First-principles data

| Compound | System | Method | Remark | Energy relative to the polar Pca21 film [meV per formula unit] |
|---|---|---|---|---|
| monoclinic Hf0.5Zr0.5O2, space group P21/c, doped with yttrium (6.25% of cation sites) and containing 1.56% compensating oxygen vacancies | Hf15Zr15Y2O63 SQS supercell, one configuration, matched to the polar phase's (111) plane at +3% biaxial strain, own lowest-energy orientation | HSE06 on r2SCAN+rVV10 geometries | not checked against measurements | -37.6 |
| La-substituted Pbca Hf0.5Zr0.5O2 (antipolar orthorhombic), La/(all cations) = 6.25%, compensating O vacancy site fraction = 1.56% | Hf15Zr15La2O63 SQS supercell, one configuration, matched to the polar phase's (001) plane at -3% biaxial strain, own lowest-energy orientation | r2SCAN+rVV10 | not checked against measurements | -76.3 |